| Formula | Symmetry | System | Theory | Remark | Result |
|---|---|---|---|---|---|
| beta-silicon nitride | - | V_Si, total magnetic moment 1 μB for q = -3 and 0 μB for q = -4 | HISS | an unsure charge correction; such barriers missed their lab check, and real ones can be far lower | classical thermal barrier for electron capture from the 1D configuration-coordinate model, starting charge state -3 0.77 eV; non-radiative electron-capture barrier by Marcus theory, starting from charge state -3 0.88 eV; Marcus barrier height for hole trapping at the defect with charge -4 2.31 eV |
| baddeleyite-type hafnium oxide | - | Ir_i, total magnetic moment 0 μB for q = +1 and 1 μB for q = 0 | HSE06 | one charge is never the lowest (negative U); the carrier changes its orbital on the way; from an extrapolated curve; such barriers missed their lab check, and real ones can be far lower | classical thermal barrier for electron capture from the 1D configuration-coordinate model, starting charge state +1 0.14 eV; non-radiative electron-capture barrier by Marcus theory, starting from charge state +1 0.16 eV |
| alpha-quartz silica | P3_221 | S_O-V_O complex, μ_tot(q = +1) = 1 μB, μ_tot(q = 0) = 0 μB, q = +1 in a metastable atomic configuration | r²SCAN | one charge is never the lowest (negative U); such barriers missed their lab check, and real ones can be far lower | classical activation energy for hole capture at charge 0, from the CC diagram 0.00 eV; Marcus barrier height for hole trapping at the defect with charge 0 0.00 eV |
| 4H-SiC | P63mc | O on C's site next to a vacancy of Si, on the hexagonal site of C and the quasi-cubic site of Si, net spin 1 μB at charge -1 and 0 μB at charge -2 | HSE06 | the carrier changes its orbital on the way; such barriers missed their lab check, and real ones can be far lower | classical thermal barrier for electron capture from the 1D configuration-coordinate model, starting charge state -1 0.11 eV; non-radiative electron-capture barrier by Marcus theory, starting from charge state -1 0.13 eV |
| wurtzite gallium nitride | - | Sb_Ga, total magnetic moment 0 μB for q = +2 and 1 μB for q = +1 | HISS | from an extrapolated curve; such barriers missed their lab check, and real ones can be far lower | classical thermal barrier for electron capture from the 1D configuration-coordinate model, starting charge state +2 0.00 eV; non-radiative electron-capture barrier by Marcus theory, starting from charge state +2 0.00 eV; Marcus barrier height for hole trapping at the defect with charge +1 1.34 eV |